* amorphous In-Ga oxide (In:Ga = 1:2), O atom (bonded to 2 In and 1 Ga; 3.34 Å from the defect) at an O vacancy (charge 0; the missing O was bonded to 3 Ga; nearest metals Ga at 1.5 Å, Ga at 1.6 Å, Ga at 2.6 Å, In at 3.1 Å and Ga at 3.4 Å): r2SCAN meta-GGA (remark: such values missed their lab check; a learned potential made the glass) quadrupole coupling C_Q of ¹⁷O 4.96 MHz, field-gradient asymmetry η 0.46
* amorphous ternary oxide containing indium and gallium in a mole ratio of 1 to 5, O atom (bonded to 2 In and 2 Ga; 2.83 Å from the defect) at an O vacancy (charge 0; the missing O was bonded to 1 In and 2 Ga; nearest metals In at 1.4 Å, Ga at 1.5 Å, Ga at 2.5 Å, In at 3.4 Å and Ga at 3.6 Å): HSE06 on r2SCAN geometries (remark: such values missed their lab check; a learned potential made the glass) quadrupole coupling C_Q of ¹⁷O 2.48 MHz
* underdense amorphous InGaZnO4 of density 5.53 g/cm³, O atom (bonded to 4 In; 3.35 Å from the defect) at an O vacancy with one H 2.7 Å away (charge -1; as H on metal; the missing O was bonded to 2 In and 1 Zn; the metals nearest to the vacant site are Zn at 1.7 Å, In at 1.7 Å, In at 2.3 Å, Zn at 3.2 Å and In at 3.3 Å): LAK on r2SCAN geometries (remark: such values missed their lab check; a learned potential made the glass; metals trap two of the electrons, and in HSE06 such forms are almost never as stable as charge +1) quadrupole coupling C_Q of ¹⁷O -1.74 MHz
* amorphous In-Ga-Zn-O (In:Ga:Zn = 2:1:1), O atom (bonded to 2 In and 1 Ga at 1.89 to 2.12 Å), defect-free quenched configuration #8: HSE06 on r2SCAN geometries (remark: such values missed their lab check; a learned potential made the glass) quadrupole coupling C_Q of ¹⁷O 5.16 MHz
* amorphous In-Ga-Zn-O (In:Ga:Zn = 10:1:1), O atom (bonded to 4 In at 2.07 to 2.34 Å), defect-free quenched configuration #7: r2SCAN meta-GGA (remark: such values missed their lab check; a learned potential made the glass) quadrupole coupling C_Q of ¹⁷O -2.81 MHz, field-gradient asymmetry η 0.73
* amorphous ternary oxide containing gallium and zinc in a mole ratio of 1 to 1, O atom (bonded to 3 Ga and 1 Zn; to 3 Ga without the defect; 2.64 Å from the defect) at an O vacancy holding two H (charge +2; as one H on metal and a hydroxyl; the missing O was bonded to 2 Ga and 1 Zn; nearest metals Zn at 1.7 Å, Ga at 1.8 Å, Ga at 3.0 Å, Ga at 3.1 Å and Ga at 3.6 Å): HSE06 on r2SCAN geometries (remark: such values missed their lab check; a learned potential made the glass; includes a lasting rearrangement of the glass) quadrupole coupling C_Q of ¹⁷O 2.95 MHz
* amorphous In-Ga-Zn-O (In:Ga:Zn = 2:1:3), O atom (bonded to 2 In and 2 Zn; 2.55 Å from the defect) at interstitial H (charge -1; as H on metal; nearest metals Ga at 1.6 Å, In at 1.9 Å, Zn at 2.7 Å, Zn at 3.0 Å and Ga at 3.2 Å): r2SCAN meta-GGA (remark: such values missed their lab check; a learned potential made the glass; usually not the lowest form at this charge) quadrupole coupling C_Q of ¹⁷O 2.42 MHz, field-gradient asymmetry η 0.47
* amorphous In-Ga-Zn-O (In:Ga:Zn = 1:1:2), O atom (bonded to 2 In and 1 Zn at 1.89 to 2.13 Å), defect-free quenched configuration #8: HSE06 on r2SCAN geometries (remark: such values missed their lab check; a learned potential made the glass) quadrupole coupling C_Q of ¹⁷O 4.09 MHz
* amorphous In-Ga-Zn-O (In:Ga:Zn = 2:3:1), O atom (bonded to 2 In and 1 Ga; to 2 In, 1 Ga and 1 Zn without the defect; 3.72 Å from the defect) at interstitial H (charge -1; as a hydroxyl; nearest metals In at 2.6 Å, Ga at 2.8 Å, In at 2.9 Å, Ga at 3.0 Å and In at 3.1 Å): r2SCAN meta-GGA (remark: such values missed their lab check; a learned potential made the glass; metals trap two of the electrons, and in HSE06 such forms are almost never as stable as charge +1; includes a lasting rearrangement of the glass) quadrupole coupling C_Q of ¹⁷O 5.51 MHz, field-gradient asymmetry η 0.30
* amorphous ternary oxide containing gallium and zinc in a mole ratio of 5 to 1, O atom (bonded to 4 Ga; 3.33 Å from the defect) at an O vacancy holding one H (charge -1; as H on metal; the missing O was bonded to 3 Ga; nearest metals Ga at 1.6 Å, Ga at 1.7 Å, Ga at 2.2 Å, Ga at 3.2 Å and Ga at 3.3 Å): r2SCAN meta-GGA (remark: such values missed their lab check; a learned potential made the glass; metals trap two of the electrons) quadrupole coupling C_Q of ¹⁷O -2.37 MHz, field-gradient asymmetry η 0.70
* amorphous In-Ga-Zn-O (In:Ga:Zn = 5:1:6), O atom (of a hydroxyl; neighbours In at 2.19 Å (which has 5 O), In at 2.19 Å (6 O), In at 2.25 Å (5 O); H at 0.969 Å; 0.97 Å from the defect) at interstitial H (charge +1; as a hydroxyl; nearest metals In at 2.5 Å, In at 2.6 Å, In at 2.7 Å, Ga at 2.7 Å and Zn at 3.0 Å): r2SCAN meta-GGA (remark: such values missed their lab check; a learned potential made the glass) quadrupole coupling C_Q of ¹⁷O -5.80 MHz, field-gradient asymmetry η 0.44
* amorphous ternary oxide containing indium and gallium in a mole ratio of 1 to 1, O atom (bonded to 1 In and 2 Ga; 3.51 Å from the defect) at an O vacancy holding one H (charge +1; as H on metal; the missing O was bonded to 3 In and 1 Ga; nearest metals In at 2.5 Å, In at 2.5 Å, In at 2.7 Å, Ga at 2.7 Å and In at 3.0 Å): r2SCAN meta-GGA (remark: such values missed their lab check; a learned potential made the glass; includes a lasting rearrangement of the glass) quadrupole coupling C_Q of ¹⁷O 5.70 MHz, field-gradient asymmetry η 0.32
* amorphous ternary oxide containing indium and zinc in a mole ratio of 5 to 1, O atom (bonded to 3 In; to 4 In without the defect; 2.52 Å from the defect) at interstitial H (charge -1; as H on metal; nearest metals In at 1.7 Å, In at 2.5 Å, In at 3.1 Å, In at 3.3 Å and In at 3.4 Å): r2SCAN meta-GGA (remark: such values missed their lab check; a learned potential made the glass; usually not the lowest form at this charge; includes a lasting rearrangement of the glass) quadrupole coupling C_Q of ¹⁷O 5.25 MHz, field-gradient asymmetry η 0.66
* amorphous ternary oxide containing gallium and zinc in a mole ratio of 2 to 1, O atom (bonded to 2 Ga and 1 Zn; 3.30 Å from the defect) at interstitial H (charge +1; as a hydroxyl; nearest metals Ga at 2.5 Å, Ga at 2.6 Å, Ga at 2.7 Å, Zn at 2.9 Å and Ga at 2.9 Å): HSE06 on r2SCAN geometries (remark: such values missed their lab check; a learned potential made the glass; includes a lasting rearrangement of the glass) quadrupole coupling C_Q of ¹⁷O 5.31 MHz
* amorphous In-Ga-Zn-O (In:Ga:Zn = 1:4:1), O atom (bonded to 2 Ga and 1 Zn; 3.27 Å from the defect) at an O vacancy (charge 0; the missing O was bonded to 1 In, 2 Ga and 1 Zn; nearest metals Ga at 1.5 Å, Zn at 1.7 Å, Ga at 2.3 Å, In at 2.3 Å and Ga at 3.5 Å): r2SCAN meta-GGA (remark: such values missed their lab check; a learned potential made the glass) quadrupole coupling C_Q of ¹⁷O 5.31 MHz, field-gradient asymmetry η 0.54
* amorphous In-Ga-Zn-O (In:Ga:Zn = 3:2:1), O atom (bonded to 2 In and 1 Ga; 2.65 Å from the defect) at interstitial H (charge -1; as H on metal; nearest metals Ga at 1.7 Å, In at 2.1 Å, In at 2.1 Å, In at 2.9 Å and Ga at 3.2 Å): HSE06 on r2SCAN geometries (remark: such values missed their lab check; a learned potential made the glass; usually not the lowest form at this charge) quadrupole coupling C_Q of ¹⁷O 6.21 MHz